Calculated properties

[transition-state theory on r2SCAN+rVV10] bare TiN(100) slab, reaction [CHO2]* + Mo(CO)6 → [CHO2]Mo(CO)5* + CO at a full inhibitor layer of HCOOH (bound by HCOOH → CHO2* + ½ H2; 5.6 per nm²), less one molecule per cell,, supercell area 1.78 nm², p_gas = 10 Pa (remark: not checked against measurements; from a constrained structure, not a true saddle; with estimated vibrations): log10 of the back-reaction rate constant in s⁻¹ at 250 °C = 8.4, lg of the reactive collision probability at the surface at 250 °C = -12.6
[r2SCAN+rVV10] clean (111) surface of copper, (1-ethyl-1,4-cyclohexadiene)(ethylbenzene)ruthenium adsorbed on a full inhibitor layer of butanethiol (bound by BuSH → C4H9S* + ½ H2; 6.1 per nm²), less one molecule per cell,, 1.48 nm² periodic slab model: minimum distance between hydrogen atoms of the molecule and hydrogen atoms of the inhibitors = 2.19 Å, precursor Ru height above the top non-hydrogen atom of the undisturbed layer = 2.9 Å, sum of the Bader net atomic charges over the adsorbed molecule = 0.01 e